| Crystal | Symmetry | expt. | Theory | Result |
|---|---|---|---|---|
| Ag2Cr3SbS8 | R-3m | - | r²SCAN | AFM–PM transition temperature TN 154 K; mean-field ordering temperature 231 K; Curie–Weiss temperature 116 K; magnon bandwidth 60 meV; maximum magnon velocity v_max 9.4 km s⁻¹; lowest magnon velocity 6.3 km s⁻¹ |
| CoBr2·6H2O | C2/m | Néel temperature 3.14 K | r2SCAN+U+rVV10 | AFM–PM transition temperature TN 4.5 K; mean-field ordering temperature 6.6 K; Curie–Weiss temperature -6.6 K; magnon bandwidth 1.1 meV; maximum magnon velocity v_max 1.0 km s⁻¹; lowest magnon velocity 0.30 km s⁻¹ |
| lithium iron titanium oxide (Li2FeTiO4) | Cc | - | r²SCAN | AFM–PM transition temperature TN 382 K; mean-field ordering temperature 528 K; Curie–Weiss temperature -486 K; magnon bandwidth 73 meV; maximum magnon velocity v_max 27 km s⁻¹ |
| zinc manganese tin oxide (ZnMnSnO4) | Imma | - | r2SCAN+U | AFM–PM transition temperature TN 32 K; mean-field ordering temperature 72 K; Curie–Weiss temperature -92 K; magnon bandwidth 7.6 meV; maximum magnon velocity v_max 3.5 km s⁻¹; lowest magnon velocity 0.84 km s⁻¹ |
| TiTaO4 | Cmmm | - | r2SCAN+U | AFM–PM transition temperature TN 29 K; mean-field ordering temperature 77 K; Curie–Weiss temperature -83 K |
| Ba2Fe2O5 | C2/c | - | r²SCAN | AFM–PM transition temperature TN 621 K; mean-field ordering temperature 1200 K; Curie–Weiss temperature -1180 K; magnon bandwidth 135 meV; maximum magnon velocity v_max 48 km s⁻¹; lowest magnon velocity 29 km s⁻¹ |
| MgMn2P2O8 | P-1 | - | r2SCAN+U | AFM–PM transition temperature TN 12 K; mean-field ordering temperature 20 K; Curie–Weiss temperature -9.2 K; magnon bandwidth 2.7 meV; maximum magnon velocity v_max 1.0 km s⁻¹; lowest magnon velocity 0.41 km s⁻¹ |
| magnesium zinc cobalt oxide (Mg6ZnCoO8) | P4/mmm | - | r²SCAN | AFM–PM transition temperature TN 145 K; mean-field ordering temperature 327 K; Curie–Weiss temperature -315 K; magnon bandwidth 60 meV; maximum magnon velocity v_max 27 km s⁻¹ |